Calculated properties

Calculations on the (001) surface of Li3Ag2 (P4/mmm) with RPBE (remark: on the first side of (001), next to Li) yield an activation barrier E_a for CO(ads) dissociation calculated with the RPBE functional of 0.65 eV and a CO dissociation TS energy (RPBE) of -0.20 eV.